DFT results

Lu₂Au₂In (P4/mbm, #127), (100) top surface, current in that plane and perpendicular to [001], single crystal with fully diffuse surfaces
functional: RPBE + a Boltzmann size-effect model
remark: not checked against measurements; its bulk resistivity comes from a calculation that missed its lab check; the phonons aren't converged; the lattice has imaginary phonons at 295 K in one or more functionals
thin-film resistivity at 295 K (5 nm thick): 75.0 μΩ cm
thin-film resistivity at 295 K (10 nm thick): 65.0 μΩ cm
thin-film resistivity at 295 K (20 nm thick): 59.9 μΩ cm

Nb₃B₄ (Immm, #71), (001) top surface, current along [100], single crystal with fully diffuse surfaces
functional: r2SCAN + a Boltzmann size-effect model
remark: not checked against measurements; its bulk resistivity comes from a calculation that missed its lab check
thin-film resistivity at 295 K (5 nm thick): 13.6 μΩ cm
thin-film resistivity at 295 K (10 nm thick): 10.9 μΩ cm
thin-film resistivity at 295 K (20 nm thick): 9.34 μΩ cm